DFT results

reaction Ni(CH2CHCH2)(Cp)* → Ni(CH2CHCH)(Cp)* + H* on Ni-terminated δ-Ni2Si(100) (axes b < a < c) precovered with 4.8 I per nm², periodic surface cell of 1.05 square nanometres by rev-vdW-DF2 (remark: the barrier may be too high, as the path starts above the reactants' lowest state; the layer rearranges into a higher form than its reference, and a lower one may exist) -> transition-state C–H bond length for the bond being broken 1.67 Å, modulus of the imaginary harmonic frequency of the transition structure on a rigid slab 873 cm-1, q_Bader(ads) at the TS -0.48 e, zero-point energy correction to the forward activation energy -0.15 eV